With PBEsol on r2SCAN geometries, we obtain for Cu diffusion by exchange with a vacancy in molybdenum phosphide (MoP) (#187) (on Mo's site, paired with a vacancy of Mo) (remark: the same calculation in r2SCAN missed its lab check; a structure wasn't relaxed in its final electronic state; a saddle isn't fully relaxed) an activation energy of diffusion at a fixed vacancy concentration of 3.77 eV.

With DFT (r2SCAN), we obtain for Ga diffusion by exchange with a vacancy in nickel monosilicide (NiSi) (#62) (on Si's site, paired with a vacancy of Si, axes b < a < c) (remark: this method missed its lab check; an upper bound) an activation energy of diffusion at a fixed vacancy concentration of 1.53 eV.

With PBEsol on r2SCAN geometries, we obtain for Ru migration by the vacancy mechanism in TiC (Fm-3m) (on C's site, paired with a vacancy of C) (remark: the same calculation in r2SCAN missed its lab check) an activation energy of diffusion at a fixed vacancy concentration of 1.85 eV.

With RPBE on r2SCAN geometries, we obtain for Zn diffusion by exchange with a vacancy in tantalum carbide (TaC) (#225) (on C's site, paired with a vacancy of C) (remark: the same calculation in r2SCAN missed its lab check) an activation energy of diffusion at a fixed vacancy concentration of 2.86 eV.

Calculations on Ru diffusion by exchange with a vacancy in vanadium aluminum carbide (V2AlC) (#194) (on Al's site, paired with a vacancy of Al) with optB86b-vdW on r2SCAN geometries (remark: the same calculation in r2SCAN missed its lab check) yield an activation energy of diffusion at a fixed vacancy concentration of 1.09 eV.

Calculations on Cu diffusion by exchange with a vacancy in niobium nitride (NbN) (#187) (on Nb's site, paired with a vacancy of Nb) with DFT (r2SCAN) (remark: this method missed its lab check) yield an activation energy of diffusion at a fixed vacancy concentration of 1.78 eV.

Calculations on Ge diffusion by exchange with a vacancy in nickel monoaluminide (NiAl) (#221) (on Ni's site, paired with a vacancy of Ni) with optB86b-vdW on r2SCAN geometries (remark: the same calculation in r2SCAN missed its lab check; an upper bound) yield an activation energy of diffusion at a fixed vacancy concentration of 2.41 eV.

With RPBE on r2SCAN geometries, we obtain for Ru diffusion by exchange with a vacancy in hafnium nitride (HfN) (#225) (on N's site, paired with a vacancy of N) (remark: the same calculation in r2SCAN missed its lab check) an activation energy of diffusion at a fixed vacancy concentration of 2.78 eV.

With DFT (r2SCAN), we obtain for Na diffusion by exchange with a vacancy in scandium trialuminide (Al3Sc) (#221) (on Al's site, paired with a vacancy of Al) (remark: this method missed its lab check) an activation energy of diffusion at a fixed vacancy concentration of 1.07 eV.

Calculations on Ag diffusion by exchange with a vacancy in diniobium nitride (Nb2N) (#162) (on Nb's site, paired with a vacancy of Nb) with RPBE on r2SCAN geometries (remark: the same calculation in r2SCAN missed its lab check) yield an activation energy of diffusion at a fixed vacancy concentration of 2.87 eV.

With PBEsol on r2SCAN geometries, we obtain for Mg diffusion by exchange with a vacancy in ruthenium aluminide (RuAl) (#221) (on Al's site, paired with a vacancy of Al) (remark: the same calculation in r2SCAN missed its lab check; a structure wasn't relaxed in its final electronic state; an upper bound; the vacancy wasn't relaxed in its final electronic state) an activation energy of diffusion at a fixed vacancy concentration of 3.16 eV.

With RPBE on r2SCAN geometries, we obtain for Ti diffusion by exchange with a vacancy in ditantalum nitride (Ta2N) (#162) (on Ta's site, paired with a vacancy of Ta) (remark: the same calculation in r2SCAN missed its lab check) an activation energy of diffusion at a fixed vacancy concentration of 3.38 eV.